Calculated properties

formula & space group & functional & result \\
\hline
K₂TlAs & P2₁/m & r2SCAN+SOC & valence spin splitting 0.00 meV; valence spin splitting coefficient α 0.00 eV Å; conduction spin splitting 0.00 meV; conduction spin splitting coefficient α 0.00 eV Å \\
Ba2LaF7 & Cm & r2SCAN+SOC & valence spin splitting 2 meV; conduction spin splitting 14 meV \\
Rb₂LiLuSb₂ & Ibam & r2SCAN+SOC & valence spin splitting 0.00 meV; valence spin splitting coefficient α 0.00 eV Å; conduction spin splitting 0.00 meV; conduction spin splitting coefficient α 0.00 eV Å \\
Ba₃Ac₂UAs₆ & C2/m & r2SCAN+SOC & valence spin splitting 0.00 meV; valence spin splitting coefficient α 0.00 eV Å; conduction spin splitting 0.00 meV; conduction spin splitting coefficient α 0.00 eV Å \\
AgAlGeS₄ & I4̄ & r2SCAN+SOC & valence spin splitting 27 meV; conduction spin splitting 0.00 meV \\
MgAsS3 & C2/m & r2SCAN+SOC & valence spin splitting 0.00 meV; valence spin splitting coefficient α 0.00 eV Å; conduction spin splitting 0.00 meV; conduction spin splitting coefficient α 0.00 eV Å \\
In₅BrCl₄ & I4/m & r2SCAN+SOC & valence spin splitting 0.00 meV; valence spin splitting coefficient α 0.00 eV Å; conduction spin splitting 0.00 meV; conduction spin splitting coefficient α 0.00 eV Å \\
SrZnOS & Pbca & r2SCAN+SOC & valence spin splitting 0.00 meV; valence spin splitting coefficient α 0.00 eV Å; conduction spin splitting 0.00 meV; conduction spin splitting coefficient α 0.00 eV Å \\
RbHgIrF₆ & P312 & r2SCAN+SOC & valence spin splitting 160 meV; conduction spin splitting 10 meV; conduction spin splitting coefficient α 0.20 eV Å \\
KMgInBr₆ & P3̄1c & r2SCAN+SOC & valence spin splitting 0.00 meV; valence spin splitting coefficient α 0.00 eV Å; conduction spin splitting 0.00 meV; conduction spin splitting coefficient α 0.00 eV Å \\
Na₃H₂F & C2/c & r2SCAN+SOC & valence spin splitting 0.00 meV; valence spin splitting coefficient α 0.00 eV Å; conduction spin splitting 0.00 meV; conduction spin splitting coefficient α 0.00 eV Å \\
LiAgMgF₄ & Imma & r2SCAN+SOC & valence spin splitting 0.00 meV; valence spin splitting coefficient α 0.00 eV Å; conduction spin splitting 0.00 meV; conduction spin splitting coefficient α 0.00 eV Å \\
C₁₃H₁₂Cl₂O₅ & P2₁ & r2SCAN+SOC & valence spin splitting 0.00 meV; conduction spin splitting 0.00 meV \\
SrSiN₂ & Pna2₁ & r2SCAN+SOC & valence spin splitting 3 meV; conduction spin splitting 9 meV; conduction spin splitting coefficient α 0.10 eV Å \\
BaIn₂P₂ & P2₁/m & r2SCAN+SOC & valence spin splitting 0.00 meV; valence spin splitting coefficient α 0.00 eV Å; conduction spin splitting 0.00 meV; conduction spin splitting coefficient α 0.00 eV Å \\
CsLa₂AgSe₄ & Cmcm & r2SCAN+SOC & valence spin splitting 0.00 meV; valence spin splitting coefficient α 0.00 eV Å; conduction spin splitting 0.00 meV; conduction spin splitting coefficient α 0.00 eV Å \\
C₆H₁₄Cl₆N₂Pt & R3̄m & r2SCAN+SOC & valence spin splitting 0.00 meV; valence spin splitting coefficient α 0.00 eV Å; conduction spin splitting 0.00 meV; conduction spin splitting coefficient α 0.00 eV Å \\
KBr₂Cl & Cm & r2SCAN+SOC & valence spin splitting 1 meV; conduction spin splitting 7 meV \\
Mg2Te3 & C2/c & r2SCAN+SOC & valence spin splitting 0.00 meV; valence spin splitting coefficient α 0.00 eV Å; conduction spin splitting 0.00 meV; conduction spin splitting coefficient α 0.00 eV Å \\
BeP2O6 & C2221 & r2SCAN+SOC & valence spin splitting 0.00 meV; conduction spin splitting 0.00 meV \\
calcium indium sulfide & P4₁22 & r2SCAN+SOC & valence spin splitting 0.00 meV; conduction spin splitting 0.00 meV \\
RbH₅ & C2/m & r2SCAN+SOC & valence spin splitting 0.00 meV; valence spin splitting coefficient α 0.00 eV Å; conduction spin splitting 0.00 meV; conduction spin splitting coefficient α 0.00 eV Å \\
CsLa₃F₁₀ & Fm3̄m & r2SCAN+SOC & valence spin splitting 0.00 meV; valence spin splitting coefficient α 0.00 eV Å; conduction spin splitting 0.00 meV; conduction spin splitting coefficient α 0.00 eV Å \\
C₁₃H₁₄ClN₃O₃ & P1̄ & r2SCAN+SOC & valence spin splitting 0.00 meV; valence spin splitting coefficient α 0.00 eV Å; conduction spin splitting 0.00 meV; conduction spin splitting coefficient α 0.00 eV Å \\
smithite (AgAsS2) & C2/c & r2SCAN+SOC & valence spin splitting 0.00 meV; valence spin splitting coefficient α 0.00 eV Å; conduction spin splitting 0.00 meV; conduction spin splitting coefficient α 0.00 eV Å \\
KTaCl2F4 & P42/mcm & r2SCAN+SOC & valence spin splitting 0.00 meV; valence spin splitting coefficient α 0.00 eV Å; conduction spin splitting 0.00 meV; conduction spin splitting coefficient α 0.00 eV Å \\
orthorhombic tellurium hexafluoride & - & r2SCAN+SOC & valence spin splitting 0.00 meV; valence spin splitting coefficient α 0.00 eV Å; conduction spin splitting 0.00 meV; conduction spin splitting coefficient α 0.00 eV Å \\
NaCaBiBr₆ & P3̄1c & r2SCAN+SOC & valence spin splitting 0.00 meV; valence spin splitting coefficient α 0.00 eV Å; conduction spin splitting 0.00 meV; conduction spin splitting coefficient α 0.00 eV Å \\
C₃H₁₀HgI₃N & P2₁/c & r2SCAN+SOC & valence spin splitting 0.00 meV; valence spin splitting coefficient α 0.00 eV Å; conduction spin splitting 0.00 meV; conduction spin splitting coefficient α 0.00 eV Å \\
Zr₂ON₂ & Cc & r2SCAN+SOC & valence spin splitting 7 meV; conduction spin splitting 14 meV \\
Y11Nb3O24 & P1 & r2SCAN+SOC & valence spin splitting 4 meV; conduction spin splitting 0.00 meV \\
AgMoBrCl6 & P1 & r2SCAN+SOC & valence spin splitting 39 meV; valence spin splitting coefficient α 0.26 eV Å; conduction spin splitting 42 meV; conduction spin splitting coefficient α 0.32 eV Å \\